Simulation summary

When PtAu₂Zn₈ [C2/m, #12] is calculated with r2SCAN meta-GGA, the interband ε2 (3 eV) is 12 and the interband ε2 (5 eV) is 4.6.